Simulation summary

We ran rSCAN on a (11-20) slab of NiCo2SiGe (P3m1) (3.8 Å film) (remark: doubtful: it includes the strain energy of another functional's geometry) and found that its surface energy is 1.8 J/m2.
We ran DFT-PBE on Se_{S} in NbSnS2 (P63/mmc) (1 in 16) (remark: doubtful: it includes the strain energy of another functional's geometry) and found that its substitution energy is 0.5 eV.
We ran PET-OMat-S (machine-learned potential) on a (11-20) slab of PdCoO2 delafossite (5.7 Å film) and found that its surface energy is 1.3 J/m2.
When a (111) slab of L12 LuGa3 (9.8 Å film) is calculated with MACE-MPA-0 (machine-learned potential), the surface energy is 0.9 J/m2.
We ran TPSS on a neutral Cu interstitial in Ge2PbC3 (P3m1) (24-atom cell, from the pure elements) (remark: doubtful: it includes the strain energy of another functional's geometry) and found that its defect formation energy is 3.4 eV.
We ran PET-OMAD-S (machine-learned potential) on a neutral P-on-Al antisite in InAlPSb (Pmm2) (32-atom cell, from the pure elements) and found that its defect formation energy is 1.9 eV.
When a (11-20) slab of Sn2SeTe (R-3m) (6.5 Å film) is calculated with revTPSS (remark: doubtful: it includes the strain energy of another functional's geometry), the surface energy is 0.5 J/m2.
When a neutral Ge vacancy (site 1 of 8) in SiGe (Pm) (32-atom cell, Si-rich) is calculated with PET-MAD-S 1.6 (machine-learned potential), the defect formation energy is 3.2 eV.